Σ5 (210)[001] symmetric tilt grain boundary in fcc Cu, pulled along its normal at 0 K with the lateral lattice held, 30-site bicrystal 3.6 Å across at its narrowest with boundaries 12 Å apart, 450 eV cutoff, strain counted from the clean bicrystal's length by r2SCAN meta-GGA → distance between the Cu-Cu neighbours that the load stretches most (at the highest stress) 3.28 Å, radius of the largest void, to the nearest nucleus (at the highest stress) 2.3 Å, largest lateral slip between neighbouring atoms (at the highest stress) 0.1 Å